In2BiS (R-3m) by r2SCAN+D4 -> volume per atom 26.2 Å³/atom
TaAl2 (Pnma) by r2SCAN meta-GGA -> ρ_calc 8.125 g cm⁻³, avg. NN distance rNN 2.687 angstrom, cell parameter a 5.668 angstrom, unit-cell edge length b 3.828 angstrom, unit-cell parameter c 8.851 angstrom, smallest separation between any aluminum atom and another atom 2.655 angstrom
ReFeRhGe (F-43m) by DFT (PBEsol) -> N(E) within ~0.2 eV of EF 1.030 states/eV per atom, Fermi-surface average of vF 2.695 10⁵ m/s, spin polarization near the Fermi level 5.24 %, maximum local spin moment 1.970 μ_B
SrPd2B2 (Fddd) by PET-OMat-S (machine-learned potential) (remark: without LO-TO splitting) -> maximum zone-center phonon frequency (no LO-TO splitting) 582 1/cm